Calculated properties

Formula, System, Method, Theoretical VBM–CBM gap [eV], experiment
(10-10) B4 zinc oxide surface, 5.7 Å thick film, GLLB-SC, 3.06, "bulk ZnO (wurtzite, P63mc): band gap 3.2 eV"